DFT results

Calculations on phosphorus-doped ZnTe (10^19.1 cm⁻³) codoped with sulfur (10^20.7 cm⁻³) and grown at T = 1000 °C with anion share 0.5 with VASP (PBEsol) yield a common logarithm of the number of holes per cubic centimeter of 19.21, an acceptor ionization energy of 0.0447 eV, a log₁₀ of the charge carried by compensating defects in e per cm³ of 13.83 and a supersaturation Δμ of -0.0166 eV.
With VASP (PBEsol with hybrid band edges), we obtain for zinc-doped GaSe with a dopant concentration of 10^18 cm⁻³, annealed at 500 °C after growth at 850 °C, an anion share of 1 and a hydrogen partial pressure of 10^−2 bar a common logarithm of the number of holes per cubic centimeter of 15.72, a log₁₀ of the charge carried by compensating defects in e per cm³ of 17.33 and a supersaturation Δμ of 0.0408 eV.